Computed values

BaAg2Sb2 (P4/nmm) by r²SCAN+rVV10 -> net magnetic moment μ 0.00 μB/atom
trirutile-type NiTa2O6 by HSE06 hybrid DFT -> net magnetic moment μ 0.00 μB/atom
Mn5Co2 (R-3m) by r2SCAN meta-GGA -> net magnetic moment μ 0.00 μB/atom
MgSc6S8 (Fm-3m) by r2SCAN meta-GGA -> net magnetic moment μ 0.00 μB/atom
KSi2N3 (Cmc21) by r2SCAN meta-GGA -> net magnetic moment μ 0.00 μB/atom
CaBi6O4(PO4)4 (P-1) by r2SCAN meta-GGA -> net magnetic moment μ 0.00 μB/atom
TiFe6Ga6 (Immm) by r2SCAN meta-GGA -> net magnetic moment μ 1.06 μB/atom
hexagonal HoInO3 by r2SCAN meta-GGA (remark: 4f moments left out) -> net magnetic moment μ 0.00 μB/atom
LiNdGeO4 (Pbcn) by HSE06 hybrid DFT (remark: 4f moments left out) -> net magnetic moment μ 0.00 μB/atom
Ba2ScO4 (I4/mmm) by r2SCAN meta-GGA -> net magnetic moment μ 0.14 μB/atom
HfSb (Cmcm) by r2SCAN meta-GGA -> net magnetic moment μ 0.00 μB/atom
ScZrAs2 (I4_1/amd) by r2SCAN meta-GGA -> net magnetic moment μ 0.00 μB/atom
I-Cu2MoS4 by r²SCAN+rVV10 -> net magnetic moment μ 0.00 μB/atom
BaNi (R-3m) by r²SCAN+rVV10 (remark: the magnetic order is undecided) -> net magnetic moment μ 0.00 μB/atom
SrCuTeF (P4/nmm) by r2SCAN meta-GGA -> net magnetic moment μ 0.00 μB/atom
AlGeSe3 (P-31m) by r²SCAN+rVV10 -> net magnetic moment μ 0.00 μB/atom
In31TiN32 (Pm-3m) by r²SCANh -> net magnetic moment μ 0.00 μB/atom
ScIn(AsO4)2 (C2/m) by HSE06 hybrid DFT -> net magnetic moment μ 0.00 μB/atom
Sc5MnRh6 (Immm) by r2SCAN meta-GGA -> net magnetic moment μ 0.38 μB/atom
Bi7MnV8O32 (P1) by r2SCAN meta-GGA (remark: the magnetic order is undecided) -> net magnetic moment μ 0.08 μB/atom
Ca8La8Mn7Fe8RhO48 (P1) by r²SCAN+U -> net magnetic moment μ 0.78 μB/atom
VS3 (P2_1/m) by r²SCAN+D4 -> net magnetic moment μ 0.00 μB/atom
Ag8Hg4Ge3TaTe8S8 (C2) by r²SCAN+rVV10 -> net magnetic moment μ 0.00 μB/atom
NdCr2B6 (Immm) by r2SCAN meta-GGA (remark: 4f moments left out) -> net magnetic moment μ 0.00 μB/atom